| compound | symmetry | system | theory | remark | result |
|---|---|---|---|---|---|
| monoclinic Ta5Co(100) slab | C2/m | 4.8 Å slab | HSE12s | - | net spin moment 0.46 μB/atom |
| tetragonal In2GeTe(110) slab | I-42d | 4.5 Å slab | HSE | - | theoretical E_g (direct) 1.837 eV |
| tetragonal Na5BrI4 | I4/mmm | - | optPBE-vdW | doubtful: it includes the strain energy of another functional's geometry | formation energy per atom -1.62 eV per atom |
| monoclinic SnPt4S10 | C2/m | neutral S vacancy (site 1 of 5), cell size N_atoms = 30 | r2SCAN+D3(BJ) | - | mean radial shift ⟨Δr⟩ of the defect's first neighbours (negative if inward) 0.067 angstrom; maximum atomic displacement in the host lattice 0.203 angstrom |